Computed values

| Crystal | Space group | Theory | Heat of formation [eV per atom] |
|---|---|---|---|
| NbSe2Cl2 | P-1 | r2SCAN+rVV10 | -1.17 |